DFT results

formula  symmetry  system  method  remark  result
bare (100) face of W  -  one impact of a neutral 8 eV He atom, incident along the normal, on a line that passes 0.42 Å from W at the top and 1.76 Å from W 1.5 Å below the top, slab at 0 K  r2SCAN molecular dynamics  one trajectory, not a mean  kinetic energy of all atoms neither sputtered nor reflected at the end of the run (97 fs) 0.15 eV; change in potential energy ΔU at the end of the trajectory, t = 97 fs 0.36 eV; accumulated damping loss E_damp to the surrounding solid at the last time step (t = 97 fs) 0.01 eV
bare Ru(0001)  -  surface Ru atom (bonded to H and 9 Ru; level with the adsorbate-free surface's top heavy atom; one of 4 alike) beside the adsorbed product of the step Ru(dmbd)(CO)3 → C9H9O3Ru* + H* (Ru(dmbd)(CO)3 dissociates at a C-H bond of one of the diene's methyls; dmbd = 2,3-dimethylbutadiene), coverage 0.99 per nm²  PBEsol ΔSCF on r2SCAN+rVV10 geometries  its lab check passed, but had no case like this; the product may have lower forms  Ru 3d5/2 binding energy (referenced to the Fermi level, calibrated to one measured line) 279.66 eV; Ru 3d5/2 CLS relative to the substrate component -0.33 eV
gaseous La(iPrCp)  -  name: (isopropylcyclopentadienyl)lanthanum  ωB97M-V//ωB97X-D3(BJ)  a ground state's spin is unsure; spin-contaminated  ΔE_elec(triplet − singlet) 0.13 eV
the gas-phase reaction Al(CH3CH(CH2)CH3)3 → Al(CH3CH(CH2)CH3)2(CH3CHCH2) + CH3  -  -  r2SCAN+rVV10//PBE0-D3(BJ)  not checked against measurements  enthalpy change for the reaction at 298 K 283.4 kJ/mol
cubic trimolybdenum silicide  Pm-3n  Si lattice sites left vacant at random, defect-to-lattice-site ratio 12.0:100, corresponding to 48% of the silicon positions  r2SCAN on PBEsol geometries  -  estimated relative weight of Si states in the Fermi-level PDOS 0.0 %; estimated relative weight of Mo states in the Fermi-level PDOS 100 %
amorphous InGaZnO4  -  In atom (bonded to 5 O; 2.78 Å from the defect) at an O vacancy (charge +2; the missing O was bonded to 2 In, 1 Ga and 1 Zn; nearest metals Ga at 2.1 Å, In at 2.4 Å, Zn at 2.6 Å, In at 2.8 Å and Zn at 3.2 Å)  LAK on r2SCAN geometries  such values missed their lab check, which had only other elements; a learned potential made the glass; includes a lasting rearrangement of the glass  indium-115 quadrupolar coupling C_Q 361 MHz
dissociative ionization of gas-phase CH2 by electron impact to give CH⁺ + H + 2e⁻  -  -  ωB97M-V//ωB97X-D3(BJ)  not checked against measurements  thermodynamic threshold energy at 0 K 14.96 eV
β-Si3N4(10-10) with 4.5 NH2 and 4.5 NH per nm²  -  band of the N-H stretch of NH bonded to two Si (6 modes per cell), 1.3 nm² cell  HSE06-D3(BJ)  -  mean bond distance of the stretching bonds 1.011 Å
Si0.5Ge0.5(100)-(2×1), with one H on each dimer atom  -  band of the antisymmetric Hf-Cl stretch of Cl bonded to Hf (2 modes per cell) at the reacting site after the step Si-H* + HfCl4 → Si-HfCl3* + HCl, 1.2 nm² cell  r2SCAN+rVV10  not checked against measurements; this method's intensities are noisy on Si and Ge, and weak ones by twofold or more; one random arrangement of the alloy; the product may have lower forms  out-of-plane IR intensity per cell 2.4 km/mol
anatase titania  -  oxygen–titanium divacancy (V_O–V_Ti), defect charge of -2  DFT (r2SCAN)  HSE06 may give another structure  Bader charge of one Ti atom 3.1 Å from the defect center 2.25 e; average Bader charge of 2 Ti atoms 3.2 Å from the defect center 2.30 e; Bader charge of one Ti atom 3.3 Å from the defect center 2.31 e; Bader charge of one O atom 3.3 Å from the defect center -1.19 e; average Bader charge of 3 O atoms 3.4 Å from the defect center -1.18 e; Bader charge of one O atom 3.6 Å from the defect center -1.19 e
cubic titanium mononitride  Fm-3m  iron replacing nitrogen (Fe_N), Δμ_i ≤ 0 and vacancy E_f ≥ 0 as the only bounds on the rich limits, no limits from other compounds  optB86b-vdW on r2SCAN geometries  not checked against measurements  E_sol(Fe), Ti-rich, μ_Fe = E_bulk(Fe) 3.57 eV; E_sol(Fe), N-rich, μ_Fe = E_bulk(Fe) 6.09 eV
amorphous Al2O3 with 7.2 F per nm²  -  C atom (bonded to H and 2 C) of intact adsorbed acetylacetone (enol), coverage 0.90 per nm²  HSE06 ΔSCF on r2SCAN+rVV10 geometries  not checked against measurements; one small patch, and a learned potential made the glass; the surface is metastable, as it has a lower form  C 1s core-level shift (CLS) referenced to the C with H and 2 C as bonded neighbors in an isolated Hacac molecule 1.03 eV